a-Al2O3 with a surface OH coverage of 7.2 per nm², reaction O-H* + Ru(cymene)(chd) → O-Ru(cymene)(chd·H)* (Ru(cymene)(chd) = (1,3-cyclohexadiene)(p-cymene)ruthenium), at a gas pressure of 10 Pa, in a 1.11 nm² simulation cell by transition-state theory on r2SCAN+rVV10 (remark: this method missed its lab check on sticking probabilities; a lower path may exist; crowded by its periodic images; includes a surface proton's move; one patch of a glass that a learned potential made; the product can fall back, so it assumes a further step that takes 1 s; the saddle may be that of another motion; the slab has a lower form) -> log10 of the site-normalized net reaction rate in s⁻¹ at 150 °C, with competing channels neglected -11.0, log10 of the site-normalized net reaction rate in s⁻¹ at 250 °C, with competing channels neglected -11.9, log10 of the site-normalized net reaction rate in s⁻¹ at 350 °C, with competing channels neglected -12.6, log10 of the site-normalized net reaction rate in s⁻¹ at 450 °C, with competing channels neglected -13.0
non-crystalline InGaZnO4 formed by cooling at 270 kelvin per picosecond, In atom (bonded to 5 O; 3.03 Å from the defect) at interstitial H (charge -1; as H on metal; nearest metals Ga at 1.7 Å, Zn at 1.8 Å, Zn at 2.6 Å, In at 3.0 Å and Ga at 3.1 Å) by r²SCAN (remark: not checked against measurements; a learned potential made the glass; usually not the lowest form at this charge; without the cell's charged background, about 0.2 eV higher per unit of positive charge; with the core hole its sign may differ) -> initial-state In 1s binding energy relative to the average for indium in the defect-free film -0.17 eV, initial-state In 1s core-level shift (CLS) from the same atom's binding energy in the pristine structure -0.10 eV
amorphous Si3N4 with 4.3 NH2 and 4.3 NH per nm², reaction N-H* + HfCpCl3 → N-Hf(C5H5)Cl2* + HCl (HfCpCl3 = trichloro(cyclopentadienyl)hafnium) at a full inhibitor layer of acetylacetone (enol) (bound by Hacac + NH2* → C5H7O2* + NH3; 3.4 per nm²), less one molecule per cell,, 1.16 nm² cell, gas at 10 Pa by transition-state theory on r2SCAN+rVV10 (remark: not checked against measurements; from a constrained structure, not a true saddle; its edge-sharing tetrahedra may be unusually reactive; one patch of a glass that a learned potential made; the separated products may be too high; the slab has a lower form; with estimated vibrations) -> log10 of the site-normalized net reaction rate in s⁻¹ at 150 °C, with competing channels neglected -17.9, log10 of the site-normalized net reaction rate in s⁻¹ at 250 °C, with competing channels neglected -15.2, log10 of the site-normalized net reaction rate in s⁻¹ at 350 °C, with competing channels neglected -13.3
gaseous Zn(OH)(hfac), name: (hexafluoroacetylacetonato)(hydroxo)zinc by ωB97X-D3(BJ) -> Zn Hirshfeld charge 0.61 e, Hirshfeld charge on the OH ligand -0.32 e, Hirshfeld charge on the hexafluoroacetylacetonato ligand -0.30 e
clean CoSi2(111) surface with Si–Co–Si trilayer termination, Si atom (in C2H8NSi; bonded to 2 H and N, and to Co of the surface) of reacted SiH3(NMe2) (split into C2H8NSi (on Co and Si) and H (on Co and Si)), areal coverage of 0.91 per square nanometer by r2SCAN on r2SCAN+rVV10 geometries (remark: other products may be lower) -> Q_Bader of Si (ground state) 1.99 e, net Bader charge of the core-ionized silicon atom, core-hole charge included 1.19 e, Bader electron gain ΔN of the adsorbate in response to core ionization (overestimates the transferred charge) 0.99
amorphous phase of In-Ga-Zn-O with 1:3:2 cation stoichiometry, Ga atom (bonded to 4 O at 1.80 to 1.86 Å) (the higher in coupling of 2 such), quenched sample no. 4, free of defects by HSE06 on r2SCAN geometries (remark: such values missed their lab check; a learned potential made the glass) -> C_Q(⁷¹Ga) 20.4 MHz
wurtzite AlN, C interstitial (C(i)), charge +1, spin 1/2, about Cs symmetry, nucleus: Al with 4 N at 1.84 to 1.91 Å, 1.91 Å from the atom with the most spin by PBEsol on HSE06 geometries -> aluminum-27 nuclear quadrupole coupling eQV_zz/h 15.0 MHz, net unpaired spin inside the atomic Voronoi polyhedron 0.001 electrons
Ir [#225], shear displacement of 1/6[11-2] across the (111) slip plane, ε_∥ = +2% (biaxial, in-plane, tension positive) by PBEsol on r2SCAN geometries (remark: not checked against measurements) -> γ_usf with in-plane atomic positions held fixed and relaxation along the plane normal 720 mJ/m², generalized stacking fault energy (GSFE) at the end of the slip path, relaxed only normal to the fault plane 335 mJ/m²